At the PBEsol on HSE06 geometries level, the (F_i–Mg_In) defect complex in cubic indium sesquioxide (charge -1, spin 1/2, on the In site with 6 O at a mean 2.18 Å, about C1 symmetry, nucleus: In with 5 O at 2.12 to 2.20 Å and 1 F at 2.13 Å, 3.11 Å from the atom with the most spin) (remark: a lower, rearranged state exists; the isotropic part lacks core polarization) shows a ¹¹⁵In isotropic hyperfine constant of -8.23 MHz and a ¹¹⁵In anisotropic HF coupling A_aniso (A∥ = A_iso + 2A_aniso) of -0.25 MHz. At the HSE level, Ge_P in cubic indium monophosphide [F-43m] (charge 0, spin 1/2, about C1 symmetry, nucleus: In with 3 P at 2.56 to 2.57 Å and 1 Ge at 2.57 Å, 2.57 Å from the atom with the most spin) (remark: sensitive to the k-mesh; the isotropic part lacks core polarization) shows a ¹¹⁵In isotropic hyperfine constant of -99.7 MHz and a ¹¹⁵In anisotropic HF coupling A_aniso (A∥ = A_iso + 2A_aniso) of -1.40 MHz.